First-principles data

With r²SCAN, we obtain for wz-GaN with a cation-site Y concentration of 8.33% ((0001) epitaxial film, -3% biaxial strain, alloy modeled by one Ga₄₄Y₄N₄₈ SQS) (remark: not checked against measurements) an electromechanical coupling kt² of 0.8 %.